Computed values

- 4H-SiC, carbon divacancy, on a hexagonal C lattice site and a quasi-cubic C lattice site, respectively, total spin moment 0 μB in the +2 charge state and 1 μB in the +1 charge state: HISS (remark: this method missed its lab check) (+2/+1) level relative to the valence band maximum 1.60 eV, (+2/+1) level's depth below the conduction band minimum 2.08 eV
- bromellite (BeO), lithium on the beryllium site, lowest formation energy configuration for each q: DD-r2SCAN (remark: not checked against measurements) (0/-1) level relative to the valence band maximum 2.01 eV, pressure coefficient of ε(0/-1) − E_V -5 meV/GPa, pressure coefficient of the (0/-1) transition level relative to the conduction band, as depth below the CBM 55 meV/GPa